First-principles data

half-Heusler NbRuSb (F-43m, no. 216) | r2SCAN meta-GGA | bulk elastic modulus 182 GPa
Eu1 In2 (P63/mmc, no. 194) | r2SCAN meta-GGA | bulk elastic modulus 44 GPa
Sc4TiN5 (R-3m) | r2SCAN+rVV10 | bulk elastic modulus 233 GPa
Ag1 K1 S3 Te1 (P21/c, no. 14) | r2SCAN+rVV10 | bulk elastic modulus 21 GPa
Ga2 O1 Sc2 Y2 (I4/mmm, no. 139) | r2SCAN meta-GGA | bulk elastic modulus 88 GPa
Al3 C4 Ti2 (P63/mmc, no. 194) | r2SCAN meta-GGA | bulk elastic modulus 205 GPa
ScNiIn (Pmma) | r2SCAN meta-GGA | bulk elastic modulus 100 GPa
As1 Ca8 Fe8 La8 O48 Sn7 (P1, no. 1) | r2SCAN+U | bulk elastic modulus 166 GPa
ordered Mg0.875Cd0.125 (P-6m2, no. 187) | r2SCAN meta-GGA | bulk elastic modulus 42 GPa
Ti2WO6 (P-31m) | r2SCAN+U | bulk elastic modulus 235 GPa
beta-lead monoxide | r2SCAN+rVV10 | bulk elastic modulus 29 GPa; vs experimental value: bulk modulus 22.7 GPa (massicot, single crystal, isothermal, single-crystal XRD compression)
Er4Ni3Si (Pmm2) | r2SCAN meta-GGA | bulk elastic modulus 87 GPa